* amorphous Ga-Zn oxide (Ga:Zn = 1:1), O atom (bonded to 2 Ga and 2 Zn at 1.99 to 2.05 Å), defect-free, quenched sample 4: r2SCAN with semicore states (remark: such values missed their lab check; a learned potential made the glass; the sign means little, as η is near 1) quadrupole coupling C_Q of ¹⁷O 2.39 MHz
* Ge, manganese interstitial (Mn<sub>i</sub>), at the measured lattice, charge +1, spin 2, about C3v symmetry, nucleus: Ge with 4 Ge at 2.45 to 2.51 Å and 1 Mn at 2.86 Å, 2.86 Å from the atom with the most spin, mean of 3 alike: r2SCAN on HSE06 geometries net spin on the atom (in its Voronoi cell) 0.021 electrons
* bixbyite Y<sub>2</sub>O<sub>3</sub>, nitrogen-for-oxygen substitution paired with a hafnium-for-yttrium substitution (N<sub>O</sub>–Hf<sub>Y</sub>), charge 0, C1 symmetry, local vibrational mode: the only one: RPBE at r2SCAN's lattice (remark: its lab check passed, but had no case like this) harmonic wavenumber 695 cm-1
* V<sub>2</sub>N (P-31m, #162), vacancy-mediated silicon diffusion, on the V sublattice, in a pair with one V vacancy: DFT-r2SCAN (remark: this method missed its lab check) activation energy of diffusion at a fixed vacancy concentration 2.09 eV
* amorphous InGaO_x (In/Ga = 1/2), Ga atom (with a share of the trapped electrons; neighbours O at 1.84, 1.95 and 2.05 Å; nearest metal Ga at 2.63 Å; 1.49 Å from the defect) at an O vacancy (charge 0; the missing O was bonded to 3 Ga; nearest metals Ga at 1.5 Å, Ga at 1.5 Å, Ga at 2.4 Å, Ga at 3.0 Å and Ga at 3.0 Å): r2SCAN ΔSCF (remark: not checked against measurements; a learned potential made the glass) core-level Ga 2p binding-energy shift (relative to its element's mean in the defect-free film) -0.15 eV
* amorphous GaZnO_x (Ga/Zn = 5/1), Ga atom (bonded to 4 O; 2.47 Å from the defect) at an O vacancy holding two H (charge +2; as one H on metal and a hydroxyl; the missing O was bonded to 3 Ga; nearest metals Ga at 1.8 Å, Ga at 1.8 Å, Ga at 2.5 Å, Ga at 3.3 Å and Ga at 3.4 Å): LAK on r2SCAN geometries (remark: such values missed their lab check; a learned potential made the glass) quadrupole coupling C_Q of ⁷¹Ga -20.8 MHz
* vacant O site near the interface of the Hf<sub>0.5</sub>Zr<sub>0.5</sub>O<sub>2</sub>/SiO<sub>2</sub> stack on the (001) face of Si, interface 2, first SiO<sub>2</sub>/Hf<sub>0.5</sub>Zr<sub>0.5</sub>O<sub>2</sub> contact, site 0.9 Å inside a-SiO<sub>2</sub>, coordinated by 1 Si + 1 Zr: HISS (remark: one site in one model; one charge is only metastable; includes a wider rearrangement of the stack; the same calculation in HSE06 missed its lab check) transition level above valence band of Si (+2/+1) 3.94 eV, transition level above valence band of Si (+2/0) 2.10 eV
* the reaction AlI3* → AlI2* + I* on Al/Cu-terminated θ-CuAl2(101): RPBE//rev-vdW-DF2 activation barrier from the adsorbed reactant 0.04 eV, energy of the transition state relative to the gas-phase reactant -0.87 eV
* a-Al<sub>2</sub>O<sub>3</sub>/β-Ga<sub>2</sub>O<sub>3</sub>(-201), O atom (bonded to 3 Al at 1.77 to 1.92 Å; 3.2 Å from the defect's centre; 3.2 Å into the amorphous Al2O3 from the interface) at an O vacancy with added H (charge +1; 0.9 Å into the amorphous Al2O3 from the interface) in a stack: PBEsol ΔSCF on HSE06 geometries (remark: atoms' shifts narrowly missed their lab check; one small model of the interface; the glass has partly ordered; includes this model's interface dipole) core-level O 1s binding-energy shift (relative to the mean line inside the β-Ga2O3 without the defect) 0.53 eV, initial-state part of the O 1s shift (relative to the mean line inside the β-Ga2O3 without the defect) -0.27 eV, final-state (screening) part of the O 1s shift (relative to the mean line inside the β-Ga2O3 without the defect) 0.80 eV
* monoclinic HfO2 (P21/c), C on O's site next to Sn on Hf's site, on the O site with 3 Hf neighbours at a mean 2.08 Å, net spin 0 μB at charge +2 and 1 μB at charge +1, in a metastable form at charge +2: DD-r2SCAN (remark: a lower electronic state was found; one charge is never the lowest (negative U)) mass-weighted displacement ΔQ between the charge states (+2/+1) 2.97 amu^½ Å, largest displacement of an atom between the charge states (+2/+1) 0.22 Å
* gaseous SiBr(OMe)3, name: bromotrimethoxysilane: binary-encounter-Bethe (BEB) theory on G0W0 levels//ωB97X-D3(BJ) (remark: this method missed its lab check) peak total electron-impact ionization cross section 20.6 Å²
* amorphous In-Zn oxide (In:Zn = 1:3), O atom (bonded to 1 In and 2 Zn; 3.21 Å from the defect) at interstitial H (charge +1; as a hydroxyl; nearest metals Zn at 2.3 Å, Zn at 2.4 Å, In at 2.6 Å, In at 2.8 Å and In at 2.9 Å): DFT-r2SCAN (remark: such values missed their lab check; a learned potential made the glass) quadrupole coupling C_Q of ¹⁷O -1.88 MHz, field-gradient asymmetry η 0.54
* a free-standing (-111) film of 6 cation layers cut from monoclinic (P21/c) ZrO2, with 2 H2O taken up on each face, doped with 2 Y for Zr and 1 O vacancy per 44 Å² cell, dopants in the outermost cation layer: r2SCAN+rVV10 (remark: not checked against measurements; sensitive to the arrangement of H) change on doping in the vacuum-level step (face near the dopants minus far face) -1.45 eV
* monoclinic ZrO<sub>2</sub> (P2<sub>1</sub>/c, #14), silicon-for-zirconium substitution paired with a hafnium-for-zirconium substitution (Si<sub>Zr</sub>–Hf<sub>Zr</sub>), charge -1, spin 1/2, about C1 symmetry, nucleus: O with 3 Zr at 2.08 to 2.14 Å, 2.84 Å from the atom with the most spin: r2SCAN on HSE06 geometries quadrupole coupling eQVzz/h of ¹⁷O 0.85 MHz, net spin on the atom (in its Voronoi cell) 0.045 electrons
* dimerized Si(100) (2×1) with a monolayer of H, one on each dimer atom, N atom (in C5H12CuNO; bonded to 3 C and Cu) of the adsorbed product of the step Si-H* + Cu(dmap)2 → Si-Cu(dmap)* + Hdmap (dmap = 1-dimethylamino-2-propoxo), surface coverage 0.85 nm⁻²: HSE06 ΔSCF on r2SCAN+rVV10 geometries (remark: its lab check passed, but had no case like this; the product may have lower forms) core-level N 1s binding energy (from the vacuum level of the adsorbate-free surface, calibrated to one measured line) 404.67 eV
* unfunctionalized RuAl(110), ordered monolayer of the sulfonic acid C4H10O3S (R-SO3H → RSO3* + ½ H2, R = butyl), 3.19 molecules/nm², 2 per cell: optB88-vdW on rev-vdW-DF2 geometries (remark: not checked against measurements; r2SCAN+rVV10's magnetism here may be an artefact; noisy by about 0.05 eV) work function of the uncoated surface 4.92 eV
* quartz (SiO<sub>2</sub>) (P3<sub>2</sub>21, #154), lithium interstitial paired with an aluminum-for-silicon substitution (Li<sub>i</sub>–Al<sub>Si</sub>), charge -1, spin 1/2, about C1 symmetry, nucleus: O with 2 Si at 1.60 to 1.67 Å, 1.67 Å from the atom with the most spin: DFT-HSE06 (remark: this charge is never the stable one) net p spin on the atom (in its PAW sphere) 0.064 electrons
* 4H-SiC, iron interstitial (Fe<sub>i</sub>), optimal growth conditions for doping, Fe at -0.1 eV on a chemical-potential scale where the pure element is 0: r2SCAN with HSE06 band edges (remark: a lower state may be missing; an unsure finite-size correction; not checked against measurements) formation energy with Fermi level at valence band top (charge +3) 2.77 eV
* amorphous phase of InGaZnO<sub>4</sub> (3 K/ps quench), H atom (neighbours Zn at 1.74 Å (which has 4 O), In at 1.85 Å (4 O); nearest O at 2.42 and 2.50 Å) at an O vacancy with one H 2.4 Å away (charge -1; as H on metal; the missing O was bonded to 2 Ga and 1 Zn; the metals nearest to the vacant site are Zn at 1.4 Å, Ga at 1.4 Å, Ga at 2.0 Å, Zn at 3.4 Å and Zn at 3.7 Å): LAK on r2SCAN geometries (remark: such values missed their lab check, which had only other elements; a learned potential made the glass; it may ionize in a larger cell; metals trap two of the electrons, and in HSE06 such forms are almost never as stable as charge +1; the sign means little, as η is near 1) quadrupole coupling C_Q of ²H 0.040 MHz, field-gradient asymmetry η 0.91
* amorphous indium gallium zinc oxide with an atomic ratio of In:Ga:Zn = 2:3:1, Ga atom (bonded to 4 O; 3.08 Å from the defect) at an O vacancy holding two H (charge 0; as two H on metals; the missing O was bonded to 2 In and 2 Ga; nearest metals Ga at 2.2 Å, In at 2.3 Å, In at 2.4 Å, Ga at 2.5 Å and In at 3.4 Å): LAK on r2SCAN geometries (remark: such values missed their lab check; a learned potential made the glass) quadrupole coupling C_Q of ⁷¹Ga 13.0 MHz
* bromine-doped P6₃mc ZnO with 1.39% substitution on the oxygen sublattice (5.9×10²⁰ dopant atoms/cm³), periodically repeated neutral dopants, lattice constants fixed at the undoped r2SCAN values, no SOC: LAK on r2SCAN geometries (remark: not checked against measurements) shift on doping of the lowest level into which the valence band edge splits -0.241 eV, spectral weight of the lowest level into which the valence band edge splits 9 %, shift on doping of the second-lowest level into which the valence band edge splits 0.020 eV, spectral weight of the second-lowest level into which the valence band edge splits 87 %
* In_i near the a-Al<sub>2</sub>O<sub>3</sub>/a-InGaZn<sub>4</sub>O<sub>7</sub> interface, 4.6 Å into the amorphous Al2O3 from interface 1, bonded to 5 O at charge +3, bonded to 1 Al + 3 O at charge +1: TASK (remark: one site in one model; one charge is only metastable; includes a wider rearrangement of the stack; not converged with the cell's size; the same calculation in HSE06 missed its lab check) transition level above valence band of amorphous InGaZn4O7 (+3/+2) 2.29 eV
* hafnon (HfSiO<sub>4</sub>), cerium-for-hafnium substitution (Ce<sub>Hf</sub>): DFT-HSE06 (remark: not checked against measurements) zero phonon line (hole capture at charge -1) 3.89 eV, relaxation energy (hole capture at charge -1) 0.99 eV, mean phonon energy (hole capture at charge -1) 89 meV, lower bound on the Huang Rhys factor (hole capture at charge -1) 11.2, classical barrier to nonradiative capture (hole capture at charge -1) 2.11 eV, emission peak if radiative (hole capture at charge -1) 2.89 eV
* Ni replacing Co at the Σ = 5 (310)[001] symmetrical tilt grain boundary in C1 (fluorite) CoSi<sub>2</sub>, solute coverage 1.12 atoms/nm²: r2SCAN + Landauer transport (remark: this method missed its lab check on pure metals' clean boundaries; a lower structure may exist; may not be converged) specific resistance added to the clean boundary's 0.060 fΩ m², specific resistance 2.41 fΩ m², mean electron reflection probability 65.8 %, Landauer conductance per area 0.2725 ×10¹⁵ S/m²
* SiO<sub>2</sub>/Al<sub>0.25</sub>Ga<sub>0.75</sub>N stack with interfaces on the polar Al<sub>0.25</sub>Ga<sub>0.75</sub>N faces, N atom (bonded to 1 Al at 1.81 Å and 3 Ga at 1.92 to 2.02 Å; 2.0 Å from the defect's centre; 1.5 Å into the Al0.25Ga0.75N from the interface at the metal face (0001) of Al0.25Ga0.75N) at a Ga dangling bond (backed by three N) (charge 0; spin moment 1 μB; 0.5 Å into the Al0.25Ga0.75N from the interface at the metal face (0001) of Al0.25Ga0.75N) in a stack: DFT-HSE06 (remark: one small model of the interface) intrinsic-atomic-orbital (IAO) charge of N (ground state) -0.94 e
* TiSi<sub>2</sub> (Fddd, #70), freestanding 0.62 nm thick membrane with (010) surface orientation, made, 9-atomic-layer slab, a shortest and c longest, Si termination on both sides, each cut 0.72 Å above the next Ti plane, ordered O overlayer adsorbed on the top side at a coverage of 4.9 atoms nm⁻²: DFT-r2SCAN relaxed interlayer spacing (layers 1 and 2 from the top) 0.568 Å, relaxed interlayer spacing (layers 2 and 3 from the top) 0.712 Å, relaxed interlayer spacing (layers 3 and 4 from the top) 0.604 Å
* the first intermediate in the aqueous cleavage of the Si-O bond of Si(OH)3-OH by HF, 6 further explicit waters, etchant at 1 mol/L, associative path; at this point: adduct: ωB97M-V/SMD//B3LYP-D4 Si-O Wiberg bond order (bond to the leaving group) 0.68, intrinsic atomic orbital charge on the central Si 1.91 e, intrinsic atomic orbital charge on the leaving O -0.88 e, Si-F Wiberg bond order (new bond) 0.43
* the reaction Pt(CH3)2(CO)* → Pt(CH3)2* + CO* on Pt(111): r2SCAN+rVV10//rev-vdW-DF2 (remark: the same calculation in rev-vdW-DF2 missed its lab check) activation barrier from the adsorbed reactant 0.19 eV
* transition state of the gas-phase reaction Hf(CH3O)(MeCp)2(CH3) + Si(NH2)4 → Hf(CH3O)(MeCp)(CH3)(NH2) + Si(NH2)3(cyclo[C(CH3)CHCHCHCH]), singlet path; second reactant: a molecular model of an amino group; surface modeled: silicon nitride: ωB97X-D3(BJ) (remark: another of the model's groups binds in the highest saddle, which may lie too low) Si-C distance (forming bond) 2.20 Å, Si-C Mayer bond order (forming bond) 0.62
* N at the symmetric Σ17 [001] tilt grain boundary with (530) boundary plane in bcc W, one segregated atom for every 0.88 nm² of boundary: DFT-r2SCAN (remark: this method missed its lab check) segregation energy from an interstitial site in bulk W (negative if bound) (most stable site) -2.59 eV
* Ti monomer on bare MgO(100): r2SCAN+rVV10 (remark: this method missed its lab check on metal adatoms) adsorption energy from the free atom (negative if bound) -1.529 eV
* H substituting for one Si atom at a depth of 2.5 Å in Si-terminated tetragonal MoSi<sub>2</sub>(112), H displaced to one side of the vacant site, energy includes forming the vacancy: RPBE on rescaled rev-vdW-DF2 geometries (remark: the same calculation in rev-vdW-DF2 missed its lab check on pure metals; metastable, as a structure with a displaced host atom lies lower) substitution energy (H taken from gaseous ½ H2, Si returned to solid Si) 1.78 eV, segregation energy (from the like site 4.4 Å deep, negative if this site is favored) -0.66 eV